PBEsol gives CuGaSSe (space group Cc, no. 9) (P = 2 GPa) a maximum distance from S to its first-shell neighbors of 2.295 Å and a volumetric change of -2.360 %. PBE+D3(BJ) predicts that TaMoS4 (space group C2/m, no. 12) (+1.5% axial strain in the [010] direction) has a maximum distance from S to its first-shell neighbors of 2.453 Å and a mean transverse strain ε_trans of -0.249 %. PBE+D3(BJ) gives PtSSe (space group C2/m, no. 12) (-1% axial strain in the [001] direction) a maximum distance from S to its first-shell neighbors of 2.409 Å and a mean transverse strain ε_trans of 0.442 %. PBE gives marcasite iron disulfide (space group Pnnm, no. 58) (+3% (001) biaxial strain) a maximum distance from S to its first-shell neighbors of 2.327 Å and a (001) out-of-plane strain of -1.399 %. PBEsol gives BaCoSO (space group Cmcm, no. 63) a maximum distance from S to its first-shell neighbors of 2.263 Å. r2SCAN gives BeZnSTe (space group Cm, no. 8) (-0.8% (001) biaxial strain) a maximum distance from S to its first-shell neighbors of 2.366 Å and a (001) out-of-plane strain of 0.626 %. rev-vdW-DF2 gives Ge4SSe2Te (space group Pm, no. 6) (+1% (001) biaxial strain) a maximum distance from S to its first-shell neighbors of 2.534 Å and a (001) out-of-plane strain of -0.419 %. rev-vdW-DF2 predicts that manganese phosphorus trisulfide (space group C2/m, no. 12) (+3% (001) biaxial strain) has a maximum distance from S to its first-shell neighbors of 2.060 Å and a (001) out-of-plane strain of -1.195 %. PBEsol predicts that HfSnS2Se2 (space group Cm, no. 8) (+2.4% (001) biaxial strain) has a maximum distance from S to its first-shell neighbors of 2.725 Å and a (001) out-of-plane strain of -1.264 %. PBE+D3(BJ) predicts that Mo3VS8 (space group Imm2, no. 44) (+1.5% axial strain in the [001] direction) has a maximum distance from S to its first-shell neighbors of 2.411 Å and a mean transverse strain ε_trans of -0.259 %. r2SCAN gives Ge5S2Se3 (space group C2/m, no. 12) (P = 1.5 GPa) a maximum distance from S to its first-shell neighbors of 2.726 Å and a volumetric change of -2.224 %. r2SCAN+rVV10 predicts that Ge4STe3 (space group Pm, no. 6) (+4.5% (010) biaxial strain) has a maximum distance from S to its first-shell neighbors of 2.525 Å and a (010) out-of-plane strain of -1.815 %.